Calculated properties

Crystal  Space group  Case  Method  Energy relative to the R3 order with 70% unlike pairs [meV/atom]
Li2NbBiO6  R3  R3 order with 60% unlike pairs  PET-OMAD-S (machine-learned potential)  16.73